DFT results

Compound; Symmetry; System; Method; Remark; Result
layer of adsorbed C₆H₆ on β-Mo₂N(001) with mixed Mo/N termination; -; slab area 1.08 × 10⁻¹⁴ cm² per cell; rev-vdW-DF2; a forced packing, past saturation; "work function (4.6 per nm²) 3.51 eV; mean Bader charge per adsorbate (4.6 per nm²) -0.53 e"
an adlayer of RuCp on Al-terminated RuAl(100); -; 1.61 nm² cell; rev-vdW-DF2; -; "work function (2.5 per nm²) 3.66 eV; mean Bader charge per adsorbate (2.5 per nm²) -1.61 e; work function (3.1 per nm²) 3.58 eV; mean Bader charge per adsorbate (3.1 per nm²) -1.48 e; work function (3.7 per nm²) 3.49 eV; mean Bader charge per adsorbate (3.7 per nm²) -1.39 e"
bare ruthenium(0001); -; full inhibitor layer of phenol (bound by phenol → C6H5O* + ½ H2), 1.57 nm² surface unit cell, packing density 2.5 molecules/nm²; r²SCAN+rVV10; -; work function 3.78 eV
an adlayer of atomic F on Si-terminated C49-TiSi2(021) (axes a < c < b); -; 1.36 nm² cell; rev-vdW-DF2; -; "work function (0.7 per nm²) 4.93 eV; mean Bader charge per adsorbate (0.7 per nm²) -0.86 e; work function (2.2 per nm²) 4.87 eV; mean Bader charge per adsorbate (2.2 per nm²) -0.86 e; work function (3.7 per nm²) 5.11 eV; mean Bader charge per adsorbate (3.7 per nm²) -0.86 e"
N-adsorbed Al(111) (θ = 7.3 N/nm², initially adsorbate-free surface); -; periodic surface cell, 0.83 nm² in area; rev-vdW-DF2//r²SCAN+rVV10; "a rebuilt layer, which a real surface needn't reach; r2SCAN+rVV10 missed its lab check on level shifts"; "work function 4.25 eV; change in work function from the unmodified surface 0.01 eV"
AlRh; Pm-3m, #221; free-standing (111) slab, 3.01 nm thick,, atomic layers: 35, termination: Al on both faces; r²SCAN; this method missed its lab check on elements' work functions; work function 4.70 eV
SiCl/Rh(211); -; slab area 1.07 × 10⁻¹⁴ cm² per cell; rev-vdW-DF2; "the surface itself rearranges; at best metastable in rev-vdW-DF2"; "work function (10.3 per nm²) 5.32 eV; mean Bader charge per adsorbate (10.3 per nm²) 0.70 e"
initially bare Cu(110), after adsorbing 16.7 Cl per nm²; -; 0.72 nm² cell; r²SCAN+rVV10; "a rebuilt layer, which a real surface needn't reach; this method missed its lab check on level shifts"; "work function 5.65 eV; change in work function from the unmodified surface 1.10 eV"
pseudomorphically strained V thin film on an adsorbate-free Ta-terminated θ-TaN(0001) substrate; -; θ = 3 ML; r²SCAN+rVV10; the slab's magnetism may be an artefact; "work function 3.71 eV; shortest distance from the first layer to substrate Ta 2.68 Å; Bader charge per atom of the first layer 0.21 e; magnitude of the top layer's Hirshfeld spin moment per atom 2.23 μB; top layer's d-band centre relative to the Fermi level 0.72 eV"
MoP; P-6m2, #187; freestanding nanowire (growth direction [10-10], diameter 0.92 nm), Mo₁₃P₁₃ per period, 26 atoms in total; r²SCAN; "this method missed its lab check on elements' work functions; magnetic here, unlike the bulk, perhaps spuriously"; work function 4.36 eV
lone W atom on free-standing graphene with a 4-vacancy cluster comprising one C site and its three adjacent sites; -; initial adsorption site, periodic layer of 68 atoms per supercell; r²SCAN+rVV10; -; work function (on the atom's side) 4.79 eV
TiN(100) + 5.6 Cl/nm² (adsorbed on the bare surface); -; periodic surface cell, 0.71 nm² in area; rev-vdW-DF2//r²SCAN+rVV10; -; "work function 6.00 eV; change in work function from the unmodified surface 2.82 eV"